Formula; Symmetry; Functional; Remark; Mixing energy relative to Cd3Hg3Se2Te4 and Cd3Hg3Se2S4 in the Cm structure [meV per atom]
monoclinic Cd3Hg3Se2Te3S; Cm; HSE12; doubtful: it includes the strain energy of another functional's geometry; 12.42
Cd3Hg3Se2Te2S2; Cm; HSE; doubtful: it includes the strain energy of another functional's geometry; 14.05